Calculated properties

Calculations on a gain peak (mostly the wag of CH2 bonded to C and S) in the infrared difference spectrum (after less before, reacting groups only, field normal to the surface, 20 cm-1 line width) of the step EtSH → SEt* + H* (EtSH dissociates at a bond to H) on uncovered (0001) face of ruthenium (1.0 nm² cell) with r²SCAN+rVV10 (remark: not checked against measurements; the product may have lower forms) yield a height-matched single-line IR intensity gained per simulation cell of 9.9 km/mol.
With B2GP-PLYP-D3(BJ)//ωB97X-D3(BJ), we obtain for the gas-phase dissociation TeCl(SMe) → Te(SMe) + Cl (remark: not checked against measurements) a bond dissociation energy at 0 K of 2.54 eV.